| compound | space group | system | method | strain energy [meV atom⁻¹] | average in-plane normal stress (+ tensile, − compressive) [GPa] |
|---|---|---|---|---|---|
| Mg₃BN₃ | P4/mmm | -1% biaxial strain in the (001) plane | PET-MAD-S 1.6 (machine-learned potential) | 1.982 | -3.036 |